Simulation summary

[PBE+D3(BJ)] Te-I, Sb on a lattice site (Sb_Te), with 5.56% antimony (remark: doubtful): mean distance from the doped site to its 2 nearest neighbours = 2.946 Å